Compound	Space group	Method	Magnetization M [μB per atom]
Sr2CaCd2Sb2F4	I4/mmm	r2SCAN+rVV10	0.00